Q: What does r2SCAN+rVV10 give for the reaction PhPO3H2 → C6H6O3P* + H* (by C-H scission; PhPO3H2 = phenylphosphonic acid) on clean Ru(0001) surface (simulation cell cross-section 1.01 nm²)?
A: The transition-state Bader charge of the reacting C atom is -0.24 e and the transition-state Bader charge of the reacting H atom is -0.05 e.